r2SCAN meta-GGA gives Au substituting for Zn in AgZn2AlS4 (I-42m) (1 in 8) a net spin moment of the cell of 1 μB and a largest spin moment on one atom of 0.229 μB.
r2SCAN meta-GGA gives chromium incorporated on the silicon sublattice (site 3 of 4) in N4Si2Sn (Pm) (sublattice concentration 1/8) a net spin moment of the cell of 2 μB.
r²SCAN+D3(BJ) gives H substituting for O (5-fold site) in Ba3V2O8 (R-3m) (1 in 16) a net spin moment of the cell of 1 μB and a largest spin moment on one atom of 0.663 μB.
r²SCAN+rVV10 gives the neutral manganese vacancy in CrMn2O6Sb (P2_1/c) (40-atom supercell) (remark: not the ground state) a net spin moment of the cell of 45 μB and a largest spin moment on one atom of 4.350 μB.
rVV10 predicts that Hg substituting for Ga (site 2 of 2) in Ga6N3P2As (C222) (8.33% Hg) has a net spin moment of the cell of 0.926 μB and a largest spin moment on one atom of 0.111 μB.
r²SCAN+rVV10 gives silver incorporated on the magnesium sublattice in BaBiFMg (P4/nmm) (sublattice concentration 1/8) (remark: doubtful) a net spin moment of the cell of 1 μB.
DFT (PBEsol) predicts that Te substituting for Cl in La2CN3Cl (Cmmm) (1 in 4) (remark: doubtful) has a net spin moment of the cell of 0.337 μB and a largest spin moment on one atom of 0.136 μB.
DFT-LDA predicts that tungsten incorporated on the rhenium sublattice in rhenium dioxytrifluoride (ReO2F3) (P2_1/c) (sublattice concentration 1/8) has a net spin moment of the cell of 1 μB and a largest spin moment on one atom of 0.654 μB.
r²SCAN+rVV10 gives zinc incorporated on the copper sublattice in dicopper trioxide (Cu2O3) (Fdd2) (sublattice concentration 1/12) a net spin moment of the cell of 1 μB and a largest spin moment on one atom of 0.536 μB.
HSE06 hybrid DFT gives scandium incorporated on the strontium sublattice in MgSiSr (Pnma) (sublattice concentration 1/16) (remark: doubtful) a net spin moment of the cell of 1 μB.
GAM predicts that Bi substituting for Cu in Na3Cu2SbO6 (C2/m) (1 in 6) (remark: not the ground state) has a net spin moment of the cell of 4 μB and a largest spin moment on one atom of 0.502 μB.
DFT-LDA predicts that the neutral bromine vacancy in Br4MoO (I4) (30-atom supercell) (remark: doubtful: the moment doesn't fit the electron count, so bands are partly filled on this k-mesh) has a net spin moment of the cell of 0.711 μB and a largest spin moment on one atom of 0.223 μB.
r²SCAN+rVV10 gives a neutral In vacancy (next to 4 P) in In2Al3P2Sb3 (Cm) (30-atom cell) (remark: doubtful: the moment doesn't fit the electron count, so bands are partly filled on this k-mesh) a net spin moment of the cell of 1.222 μB and a largest spin moment on one atom of 0.297 μB.
MS0 predicts that niobium incorporated on the cadmium sublattice in sphalerite-type cadmium(II) telluride (x_Nb = 12.5%) has a net spin moment of the cell of 2.926 μB and a largest spin moment on one atom of 1.802 μB.
DFT (PBEsol) predicts that the neutral tellurium vacancy (next to 3 Be and 1 Hg) in Be3HgTe6Zn2 (P3m1) (36-atom supercell) (remark: doubtful) has a net spin moment of the cell of 0.443 μB and a largest spin moment on one atom of 0.040 μB.
r²SCAN+D4 gives the neutral aluminum vacancy (site 1 of 5) in ordered AlP0.8As0.2 (Cm) (50-atom supercell) (remark: doubtful: the run may have ended in a false, metastable or unconverged electronic or spin state) a net spin moment of the cell of 1 μB and a largest spin moment on one atom of 0.347 μB.
MS0 predicts that nitrogen incorporated on the oxygen sublattice (site 2 of 4) in Cs2Li2O4Ti (P-1) (sublattice concentration 1/16) has a net spin moment of the cell of 1.001 μB and a largest spin moment on one atom of 0.548 μB.
AM05+U predicts that selenium incorporated on the chlorine sublattice (site 5 of 6) in AgCl6Li2Mn (P1) (x_Se = 16.7%) (remark: doubtful: the moment doesn't fit the electron count, so bands are partly filled on this k-mesh) has a net spin moment of the cell of 4.825 μB and a largest spin moment on one atom of 4.216 μB.
HSE06 hybrid DFT gives the neutral chlorine vacancy in ClH2Y (P6/mmm) (32-atom supercell) (remark: doubtful) a net spin moment of the cell of 0.000 μB and a largest spin moment on one atom of 0.000 μB.
TASK gives a neutral molybdenum-on-selenium antisite (site 2 of 3) in ordered W0.5Mo0.5S0.5Se1.5 (Pmm2) (48-atom supercell) a net spin moment of the cell of 1.999 μB and a largest spin moment on one atom of 2.263 μB.
HSE06 hybrid DFT gives a neutral Si vacancy in Ca3SiO5 (P63mc) (36-atom cell) (remark: doubtful: two programs disagree under PBEsol) a net spin moment of the cell of 4 μB.
DFT-LDA predicts that neutral interstitial potassium in Br6CdK4 (R-3c) (44-atom supercell) (remark: doubtful: the moment doesn't fit the electron count, so bands are partly filled on this k-mesh) has a net spin moment of the cell of 0.752 μB and a largest spin moment on one atom of 0.368 μB.
optB88-vdW gives tungsten incorporated on the tantalum sublattice in BiK3O9Ta2 (P-3m1) (sublattice concentration 1/4) (remark: doubtful: the moment doesn't fit the electron count, so bands are partly filled on this k-mesh) a net spin moment of the cell of 0.863 μB and a largest spin moment on one atom of 0.188 μB.
TM predicts that a neutral N vacancy (site 2 of 3) in Al2B4N5As (R3) (48-atom cell) has a net spin moment of the cell of 1 μB and a largest spin moment on one atom of 0.160 μB.
r²SCAN+rVV10 predicts that Re substituting for Ti in 1T-TiSe2 (P-3m1) (11.1% Re) (remark: doubtful) has a net spin moment of the cell of 2.527 μB and a largest spin moment on one atom of 1.837 μB.
r2SCAN meta-GGA gives neutral interstitial chlorine in AgCl6Fr2Sb (Fm-3m) (30-atom supercell) a net spin moment of the cell of 1 μB and a largest spin moment on one atom of 0.544 μB.
DFT-LDA predicts that indium incorporated on the magnesium sublattice in MgO3Pt (R3c) (sublattice concentration 1/8) (remark: doubtful) has a net spin moment of the cell of 0.000 μB and a largest spin moment on one atom of 0.000 μB.
r2SCAN meta-GGA gives the neutral oxygen vacancy (next to 1 Fe and 1 Ta) in lead ferrotantalate (Pb2FeTaO6) (Amm2) (30-atom supercell) (remark: not the ground state; doubtful: the moment doesn't fit the electron count, so bands are partly filled on this k-mesh) a net spin moment of the cell of 12.85 μB and a largest spin moment on one atom of 3.772 μB.
r2SCAN meta-GGA predicts that the neutral selenium vacancy (next to 3 Ca, 2 Mn and 1 Sn) in Ca2MnSe4Sn (P2/m) (32-atom supercell) has a net spin moment of the cell of 20 μB and a largest spin moment on one atom of 4.610 μB.
r2SCAN meta-GGA predicts that In substituting for Ta in β-TaNO (P21/c) (1 in 8) has a net spin moment of the cell of 2 μB and a largest spin moment on one atom of 0.398 μB.
PBEsol+U predicts that germanium incorporated on the bismuth sublattice in Bi6MoO12 (R-3) (sublattice concentration 1/18) has a net spin moment of the cell of 1 μB and a largest spin moment on one atom of 0.890 μB.
r²SCAN+D3(BJ) predicts that scandium incorporated on the copper sublattice in CCuNS (P6_3mc) (sublattice concentration 1/8) has a net spin moment of the cell of 2 μB and a largest spin moment on one atom of 0.609 μB.